Calculated properties

* LaSbTe [P4/nmm]: WC (remark: doubtful) DOS near EF (about ±0.2 eV) 0.224 states/eV per atom
* InAg [P4/mmm], +2% biaxial strain parallel to (110): DFT-r2SCAN DOS near EF (about ±0.2 eV) 0.326 states/eV per atom, average band velocity magnitude at EF 12.61 10⁵ m/s, energy difference ΔE with respect to the unstrained lattice 4.710 meV per atom, half-trace of the in-plane stress tensor (compression negative) 1.619 GPa
* Hf2Ti3N5 [C2/m], +1.5% uniaxial strain along [001]: rSCAN DOS near EF (about ±0.2 eV) 0.381 states/eV per atom
* InGaNAs [R3m], +2.4% biaxial strain in the (0001) plane: AM05 DOS near EF (about ±0.2 eV) 0.252 states/eV per atom
* hexagonal nickel monoselenide: DFT-r2SCAN DOS near EF (about ±0.2 eV) 0.613 states/eV per atom, average band velocity magnitude at EF 4.333 10⁵ m/s
* AlGaNAs [Pmm2]: DFT (LDA) DOS near EF (about ±0.2 eV) 0.160 states/eV per atom, average band velocity magnitude at EF 4.426 10⁵ m/s
* TaZrGe₂ [Pmm2], under uniaxial strain of -0.8% in the [010] direction: DFT-PBEsol DOS near EF (about ±0.2 eV) 0.500 states/eV per atom, energy difference ΔE with respect to the unstrained lattice 0.667 meV per atom, σ (uniaxial, tension positive) -1.612 GPa
* ordered In₀.₆₂₅Ga₀.₃₇₅ [Pmmm]: DFT-PBE DOS near EF (about ±0.2 eV) 0.425 states/eV per atom
* niobium(III) nitride (NbN) [P6₃mc]: DFT-PBEsol DOS near EF (about ±0.2 eV) 0.299 states/eV per atom, average band velocity magnitude at EF 3.265 10⁵ m/s
* PdCo₃ [P6̄m2]: DFT-r2SCAN DOS near EF (about ±0.2 eV) 0.799 states/eV per atom, average band velocity magnitude at EF 3.536 10⁵ m/s, spin polarisation of the electronic states near the Fermi level -65.70 %, maximum local spin moment 2.011 Bohr magnetons
* fluorite-type platinum dialuminide: DFT-r2SCAN DOS near EF (about ±0.2 eV) 0.374 states/eV per atom, average band velocity magnitude at EF 10.39 10⁵ m/s, Voigt–Reuss–Hill shear modulus 44.80 GPa, VRH Young's modulus 121.7 GPa, C11 192.8 GPa, C12 118.4 GPa
* Co₂IrTa [P4/mmm]: revPBE DOS near EF (about ±0.2 eV) 0.835 states/eV per atom, average band velocity magnitude at EF 2.983 10⁵ m/s
* ReMoSe₄ [P6̄m2]: rev-vdW-DF2 DOS near EF (about ±0.2 eV) 0.631 states/eV per atom, spin polarisation of the electronic states near the Fermi level 19.28 %, maximum local spin moment 0.414 Bohr magnetons
* TaRuIrCo [Pmmm]: LDA (VWN) DOS near EF (about ±0.2 eV) 0.875 states/eV per atom, average band velocity magnitude at EF 3.915 10⁵ m/s
* SnGe [F-43m], +0.75% shear strain between [110] and [001]: PBE+SOC DOS near EF (about ±0.2 eV) 0.058 states/eV per atom
* ordered Ta₀.₄Nb₀.₆N [P6̄m2], biaxially strained by -2.25% in the (0001) plane, cell otherwise fixed: DFT-PBE (remark: doubtful) DOS near EF (about ±0.2 eV) 0.064 states/eV per atom
* NiCoRuSi₆ [P3m1], biaxially strained by +1.5% in the (101̄0) plane, cell otherwise fixed: DFT-PBEsol DOS near EF (about ±0.2 eV) 0.387 states/eV per atom, energy difference ΔE with respect to the unstrained lattice 6.840 meV per atom, half-trace of the in-plane stress tensor (compression negative) 5.300 GPa
* Zr₂HfSiN₂ [Amm2]: DFT-PBE DOS near EF (about ±0.2 eV) 0.522 states/eV per atom
* YCd [Pm-3m]: optB88-vdW (remark: doubtful: the average over energy may be far from the value at the Fermi level itself, and can even change the other way) DOS near EF (about ±0.2 eV) 1.211 states/eV per atom
* ordered Ta₀.₅Nb₀.₅C [P6̄m2], -1.2% biaxial strain parallel to (112̄0): DFT-PBE DOS near EF (about ±0.2 eV) 0.822 states/eV per atom, average band velocity magnitude at EF 3.323 10⁵ m/s, energy difference ΔE with respect to the unstrained lattice 7.008 meV per atom, half-trace of the in-plane stress tensor (compression negative) -8.077 GPa
* NbAs [Fm-3m]: DFT-PBE DOS near EF (about ±0.2 eV) 0.925 states/eV per atom, average band velocity magnitude at EF 5.249 10⁵ m/s
* ordered In₀.₅Ga₀.₅Bi [P4/mmm], +1.5% biaxial strain parallel to (001): DFT-PBE DOS near EF (about ±0.2 eV) 0.550 states/eV per atom, average band velocity magnitude at EF 9.135 10⁵ m/s, energy difference ΔE with respect to the unstrained lattice 1.889 meV per atom, half-trace of the in-plane stress tensor (compression negative) 0.574 GPa
* antimony sulfide bromide (SbSBr), two-dimensional crystal, in the unit cell of NiSBr: DFT (LDA) DOS near EF (about ±0.2 eV) 0.484 states/eV per atom
* W₂NbTa₂C₅ [R3̄m], at 2.5 GPa: RPBE DOS near EF (about ±0.2 eV) 0.320 states/eV per atom
* chromium monoantimonide (CrSb) [P6₃/mmc], in the unit cell of CrAs: DFT-PBE DOS near EF (about ±0.2 eV) 0.641 states/eV per atom, spin polarisation of the electronic states near the Fermi level 5.45 %, maximum local spin moment 1.897 Bohr magnetons; vs lab value: unstrained CrSb (hexagonal, P63/mmc): ordered moment 2.7 μB (for Cr, neutron diffraction)
* W₂Si₃C₅ [I4̄m2], biaxially strained by -3% in the (001) plane, cell otherwise fixed: DFT-PBEsol (remark: doubtful: the average over energy may be far from the value at the Fermi level itself, and can even change the other way) DOS near EF (about ±0.2 eV) 0.346 states/eV per atom
* RuCo [Cmmm], at 6 GPa: DFT-r2SCAN DOS near EF (about ±0.2 eV) 1.042 states/eV per atom, average band velocity magnitude at EF 4.721 10⁵ m/s, spin polarisation of the electronic states near the Fermi level -19.64 %, maximum local spin moment 2.036 Bohr magnetons
* NiPd₂PtSi₄ [Pm], biaxially strained by +1.5% in the (001) plane, cell otherwise fixed: DFT-PBEsol DOS near EF (about ±0.2 eV) 0.294 states/eV per atom, energy difference ΔE with respect to the unstrained lattice 7.522 meV per atom, half-trace of the in-plane stress tensor (compression negative) 5.587 GPa
* GeSi4C4Sn [Imm2]: PBE+D3(BJ) DOS near EF (about ±0.2 eV) 0.094 states/eV per atom
* Ni₂Th [Fd3̄m], in the unit cell of ThIr₂: DFT-r2SCAN DOS near EF (about ±0.2 eV) 1.270 states/eV per atom, maximum local spin moment 0.000 Bohr magnetons
* SnCdCu₂O₄ [P3̄m1], +3.6% biaxial strain parallel to (0001): DFT-PBEsol (remark: doubtful) DOS near EF (about ±0.2 eV) 0.449 states/eV per atom, energy difference ΔE with respect to the unstrained lattice 12.73 meV per atom
* PdAuSn2 [P-3m1], +2% uniaxial strain along [0001], other dimensions held: DFT (LDA) DOS near EF (about ±0.2 eV) 0.344 states/eV per atom, average band velocity magnitude at EF 9.603 10⁵ m/s